First-principles data

## cluster of 4 Cu atoms on α-cristobalite SiO2(101) with 4.9 surface Cl per nm², prior to any reaction with the substrate
r2SCAN+rVV10 results
remark: this method missed its lab check; rests on an intact structure that is metastable against reacting with the surface; the flat form isn't level
energy of the heaped or upright form less the flat-lying form: 0.27 eV

## tetragonal (P42/nmc) HfO2 with Sc on 12.5% of the cation sites and F on 6.25% of the anion sites, stress-free, one quasi-random Hf28Sc4O60F4 cell
r2SCAN+rVV10 results
remark: the tetragonal cell is distorted, and is tetragonal only on average
crystal density: 9.724 g cm⁻³
effective phonon frequency of the polar modes: 265 cm^-1